bare (110)-oriented molybdenum surface, surface Mo atom (bonded to 10 Mo, and to N and C of the adsorbate; 0.1 Å above the adsorbate-free surface's top heavy atom) beside the adsorbed product of the step NMe2* → MeN=CH2* + H* (earlier: NMe2 is adsorbed alone), at a coverage of 0.89/nm² | r2SCAN ΔSCF on r2SCAN+rVV10 geometries (remark: its lab check passed, but had no case like this; the product may have lower forms) | Mo 3d5/2 core-electron binding energy (CEBE) from EF on a scale anchored to one measured line 227.91 eV | Mo 3d5/2 core-level shift with respect to the substrate line 0.02 eV | ΔBE_initial(Mo 3d5/2) vs. substrate peak 0.12 eV | final-state relaxation term in BE(Mo 3d5/2) − BE(substrate Mo 3d5/2) -0.10 eV